low-density amorphous InGaZnO4 (5.24 g/cm³), O atom (bonded to 2 In and 1 Ga; 2.89 Å from the defect) at interstitial H (charge -1; as H on metal; nearest metals Zn at 1.6 Å, Zn at 1.7 Å, Ga at 2.7 Å, Zn at 3.1 Å and In at 3.1 Å)
functional: DFT (r2SCAN)
remark: not checked against measurements; a learned potential made the glass; usually not the lowest form at this charge; without the cell's charged background, about 0.2 eV higher per unit of positive charge; with the core hole its sign may differ
initial-state O 1s core-level binding energy shift relative to the O average in the defect-free film: -0.09 eV
ΔE_B(O 1s, initial state) with respect to the same site in the defect-free cell: -0.09 eV